DFT results

K₂Cu₂SiC₃ (#107) was studied in rVV10 (remark: doubtful: it includes the strain energy of another functional's geometry), where its enthalpy of mixing ΔH_mix from the P4/mmm end members KCuC₂ and KCuSi₂ equals 137.7 meV atom⁻¹.